DFT results

Within r²SCAN+rVV10, tetragonal CsReO₄ in I4₁/amd is found to have a ρ_calc of 5.16 g/cm³, an E_hull (compound itself excluded from the hull) of 16 meV atom⁻¹ and a cohesive energy per atom of 5.41 eV per atom. In experiments on CsReO4 (orthorhombic H0_4, Pnma), the density is 4.99 g/cm³.
Sr₂TiO₃(TeO₃) in R3 was studied in r2SCAN, where its ρ_calc equals 5.13 g/cm³, its E_hull (compound itself excluded from the hull) equals 141 meV atom⁻¹ and its cohesive energy per atom equals 5.40 eV per atom.